amorphous In2O3 capped with amorphous HfO2, O atom (bonded to 1 Al at 1.82 Å and 2 In at 2.09 to 2.28 Å; bonded to the added Al; 3.2 Å into the amorphous In2O3 from the interface) at Al on In's site with added H (charge +3; 4.1 Å into the amorphous In2O3 from the interface) in a stack
functional: r2SCAN ΔSCF on HSE06 geometries
remark: atoms' shifts narrowly missed their lab check; one small model of the interface; includes a wider rearrangement of the stack
core-level O 1s binding-energy shift (relative to the same atom without the defect): 0.99 eV

amorphous In2O3, O atom (of a hydroxyl; neighbours In at 2.17 Å (which has 4 O), In at 2.19 Å (6 O); H at 0.975 Å; 0.97 Å from the defect) at interstitial H (charge -1; as a hydroxyl; nearest metals In at 2.5 Å, In at 2.6 Å, In at 2.7 Å, In at 2.9 Å and In at 3.0 Å)
functional: LAK ΔSCF on r2SCAN geometries
remark: a learned potential made the glass; it may ionize in a larger cell; metals trap two of the electrons, and in HSE06 such forms are almost never as stable as charge +1; without the cell's charged background, about 0.2 eV higher per unit of positive charge
core-level O 1s binding-energy shift (relative to its element's mean in the defect-free film): 1.53 eV

(2×2)-O/Ru(0001) (0.25 ML, hcp hollow), O atom (bonded to S) of intact adsorbed SO2, coverage = 0.99/nm2
functional: r2SCAN ΔSCF on r2SCAN+rVV10 geometries
remark: not checked against measurements
core-level O 1s binding-energy shift (relative to O bonded to S in gaseous SO2, after adding the adsorbate-free surface's work function): -4.62 eV
initial-state part of the O 1s shift (relative to O bonded to S in gaseous SO2, after adding the adsorbate-free surface's work function): -1.07 eV
final-state (screening) part of the O 1s shift (relative to O bonded to S in gaseous SO2, after adding the adsorbate-free surface's work function): -3.55 eV

amorphous ternary oxide containing gallium and zinc in a mole ratio of 1 to 2, O atom (neighbours Ga at 1.78 Å (which has 3 O), Zn at 1.94 Å (4 O), Zn at 2.05 Å (4 O); 2.56 Å from the defect) at an O vacancy (charge +2; the missing O was bonded to 1 Ga and 2 Zn; nearest metals Zn at 2.1 Å, Zn at 2.1 Å, Ga at 2.5 Å, Zn at 2.9 Å and Zn at 3.3 Å)
functional: LAK ΔSCF on r2SCAN geometries
remark: not checked against measurements; a learned potential made the glass; includes a lasting rearrangement of the glass; without the cell's charged background, about 0.2 eV higher per unit of positive charge
core-level O 1s binding-energy shift (relative to its element's mean in the defect-free film): 0.67 eV

zircon-type ZrSiO4, Y–vacancy complex (Y_Zr–V_O), charge -1, atom: O with 1 Si at 1.61 Å, 1 Zr at 2.20 Å and 1 Y at 2.24 Å, 2.2 Å from the defect
functional: r2SCAN ΔSCF
remark: such values missed their lab check
core-level O 1s binding-energy shift (relative to the perfect crystal): -0.57 eV
initial-state part of the O 1s shift (relative to the perfect crystal): -0.66 eV
final-state (screening) part of the O 1s shift (relative to the perfect crystal): 0.09 eV

amorphous SiO2 capped with amorphous Al2O3, O atom (bonded to 3 Al at 1.77 to 1.86 Å; 2.4 Å from the defect's centre; 2.9 Å into the amorphous Al2O3 from the interface) at an O vacancy (charge -2; 5.2 Å into the amorphous Al2O3 from the interface) in a stack
functional: PBEsol ΔSCF on HSE06 geometries
remark: atoms' shifts narrowly missed their lab check; one small model of the interface
core-level O 1s binding-energy shift (relative to the same atom without the defect): -0.80 eV
initial-state part of the O 1s shift (relative to the same atom without the defect): -0.61 eV
final-state (screening) part of the O 1s shift (relative to the same atom without the defect): -0.19 eV

amorphous In3GaZn2O8 capped with amorphous Al2O3, O atom (bonded to 2 Zn at 1.97 to 2.29 Å and 2 In at 2.14 to 2.21 Å; 2.6 Å from the defect's centre; 3.2 Å into the amorphous In3GaZn2O8 from the interface) at an O vacancy (charge 0; 5.2 Å into the amorphous In3GaZn2O8 from the interface) in a stack
functional: PBEsol ΔSCF on HSE06 geometries
remark: atoms' shifts narrowly missed their lab check; one small model of the interface
core-level O 1s binding-energy shift (relative to the same atom without the defect): -0.01 eV
initial-state part of the O 1s shift (relative to the same atom without the defect): 0.24 eV
final-state (screening) part of the O 1s shift (relative to the same atom without the defect): -0.25 eV

amorphous ternary oxide containing indium and gallium in a mole ratio of 1 to 1, O atom (neighbours Ga at 1.87 Å (which has 4 O), Ga at 1.99 Å (5 O), In at 2.06 Å (4 O); 3.91 Å from the defect) at an O vacancy (charge 0; the missing O was bonded to 3 Ga; nearest metals Ga at 1.4 Å, Ga at 1.9 Å, Ga at 2.3 Å, In at 3.4 Å and Ga at 3.7 Å)
functional: LAK ΔSCF on r2SCAN geometries
remark: not checked against measurements; a learned potential made the glass
core-level O 1s binding-energy shift (relative to its element's mean in the defect-free film): -0.28 eV